Computed values

| compound | symmetry | system | functional | result |
|---|---|---|---|---|
| Pb3BeS4 | #123 | - | MS-B86bl | hole eff. mass (directional harmonic avg.) 0.266 m_e |
| PdO2F2 | #2 | +2.4% isotropic strain within the (100) plane | r2SCAN+D3(BJ) | hole eff. mass (directional harmonic avg.) 3.176 m_e; elastic strain energy 3.998 meV atom⁻¹; avg. in-plane stress (+ = tension) 2.423 GPa |